Calculated properties

## gaseous TeCl3, name: tellurium trichloride
binary-encounter-Bethe (BEB) theory on Hartree-Fock orbitals with an ωB97M-V threshold results
remark: not checked against measurements
total electron-impact ionization cross section at 70 eV: 13.6 Å²
total electron-impact ionization cross section at 100 eV: 12.9 Å²
total electron-impact ionization cross section at 200 eV: 9.81 Å²
total electron-impact ionization cross section at 500 eV: 5.56 Å²
total electron-impact ionization cross section at 1000 eV: 3.32 Å²

## gaseous Si(SH)2, name: bis(sulfanyl)silicon
binary-encounter-Bethe (BEB) theory on Hartree-Fock orbitals with an ωB97M-V threshold results
remark: not checked against measurements
total electron-impact ionization cross section at 70 eV: 11.3 Å²
total electron-impact ionization cross section at 100 eV: 10.5 Å²
total electron-impact ionization cross section at 200 eV: 7.69 Å²
total electron-impact ionization cross section at 500 eV: 4.25 Å²
total electron-impact ionization cross section at 1000 eV: 2.51 Å²

## gaseous LaBr2(NH2), name: amidodibromolanthanum
binary-encounter-Bethe (BEB) theory on Hartree-Fock orbitals with an ωB97M-V threshold results
remark: not checked against measurements; Hartree-Fock's electronic state may differ from DFT's
total electron-impact ionization cross section at 70 eV: 15.8 Å²
total electron-impact ionization cross section at 100 eV: 15.0 Å²
total electron-impact ionization cross section at 200 eV: 11.4 Å²
total electron-impact ionization cross section at 500 eV: 6.45 Å²
total electron-impact ionization cross section at 1000 eV: 3.85 Å²

## gaseous SiH3(SiMe3), name: (trimethylsilyl)silane
binary-encounter-Bethe (BEB) theory on Hartree-Fock orbitals with an ωB97M-V threshold results
remark: not checked against measurements
total electron-impact ionization cross section at 70 eV: 16.4 Å²
total electron-impact ionization cross section at 100 eV: 15.6 Å²
total electron-impact ionization cross section at 200 eV: 11.9 Å²
total electron-impact ionization cross section at 500 eV: 6.75 Å²
total electron-impact ionization cross section at 1000 eV: 4.04 Å²

## gaseous GaClI2, name: chlorodiiodogallium
binary-encounter-Bethe (BEB) theory on Hartree-Fock orbitals with an ωB97M-V threshold results
remark: not checked against measurements
total electron-impact ionization cross section at 70 eV: 15.3 Å²
total electron-impact ionization cross section at 100 eV: 14.3 Å²
total electron-impact ionization cross section at 200 eV: 10.8 Å²
total electron-impact ionization cross section at 500 eV: 6.19 Å²
total electron-impact ionization cross section at 1000 eV: 3.76 Å²

## gaseous ScO(OH), name: hydroxooxoscandium
binary-encounter-Bethe (BEB) theory on Hartree-Fock orbitals with an ωB97M-V threshold results
remark: not checked against measurements; Hartree-Fock's electronic state may differ from DFT's
total electron-impact ionization cross section at 70 eV: 7.68 Å²
total electron-impact ionization cross section at 100 eV: 7.69 Å²
total electron-impact ionization cross section at 200 eV: 6.43 Å²
total electron-impact ionization cross section at 500 eV: 3.95 Å²
total electron-impact ionization cross section at 1000 eV: 2.44 Å²

## gaseous AuMe(PMe3), name: methyl(trimethylphosphine)gold
binary-encounter-Bethe (BEB) theory on Hartree-Fock orbitals with an ωB97M-V threshold results
remark: not checked against measurements; Hartree-Fock's electronic state may differ from DFT's
total electron-impact ionization cross section at 70 eV: 21.2 Å²
total electron-impact ionization cross section at 100 eV: 20.6 Å²
total electron-impact ionization cross section at 200 eV: 16.4 Å²
total electron-impact ionization cross section at 500 eV: 9.62 Å²
total electron-impact ionization cross section at 1000 eV: 5.84 Å²

## gaseous TiF(OH)2, name: fluorodihydroxotitanium
binary-encounter-Bethe (BEB) theory on Hartree-Fock orbitals with an ωB97M-V threshold results
remark: not checked against measurements; Hartree-Fock's electronic state may differ from DFT's
total electron-impact ionization cross section at 70 eV: 7.29 Å²
total electron-impact ionization cross section at 100 eV: 7.63 Å²
total electron-impact ionization cross section at 200 eV: 6.78 Å²
total electron-impact ionization cross section at 500 eV: 4.37 Å²
total electron-impact ionization cross section at 1000 eV: 2.75 Å²

## gaseous WSF3, name: trifluorosulfidotungsten
binary-encounter-Bethe (BEB) theory on Hartree-Fock orbitals with an ωB97M-V threshold results
remark: not checked against measurements; Hartree-Fock's electronic state may differ from DFT's
total electron-impact ionization cross section at 70 eV: 9.30 Å²
total electron-impact ionization cross section at 100 eV: 9.53 Å²
total electron-impact ionization cross section at 200 eV: 8.22 Å²
total electron-impact ionization cross section at 500 eV: 5.20 Å²
total electron-impact ionization cross section at 1000 eV: 3.26 Å²

## gaseous SiH(OSiH3), name: hydrido(siloxo)silicon
binary-encounter-Bethe (BEB) theory on Hartree-Fock orbitals with an ωB97M-V threshold results
remark: not checked against measurements
total electron-impact ionization cross section at 70 eV: 8.99 Å²
total electron-impact ionization cross section at 100 eV: 8.55 Å²
total electron-impact ionization cross section at 200 eV: 6.56 Å²
total electron-impact ionization cross section at 500 eV: 3.75 Å²
total electron-impact ionization cross section at 1000 eV: 2.25 Å²

## gaseous iPrNH2, name: isopropylamine
binary-encounter-Bethe (BEB) theory on Hartree-Fock orbitals with an ωB97M-V threshold results
remark: not checked against measurements
total electron-impact ionization cross section at 70 eV: 10.7 Å²
total electron-impact ionization cross section at 100 eV: 10.5 Å²
total electron-impact ionization cross section at 200 eV: 8.39 Å²
total electron-impact ionization cross section at 500 eV: 4.93 Å²
total electron-impact ionization cross section at 1000 eV: 2.99 Å²

## gaseous WClBr, name: bromochlorotungsten
binary-encounter-Bethe (BEB) theory on Hartree-Fock orbitals with an ωB97M-V threshold results
remark: not checked against measurements; Hartree-Fock's electronic state may differ from DFT's; a ground state's spin is unsure
total electron-impact ionization cross section at 70 eV: 12.1 Å²
total electron-impact ionization cross section at 100 eV: 11.5 Å²
total electron-impact ionization cross section at 200 eV: 8.82 Å²
total electron-impact ionization cross section at 500 eV: 5.06 Å²
total electron-impact ionization cross section at 1000 eV: 3.03 Å²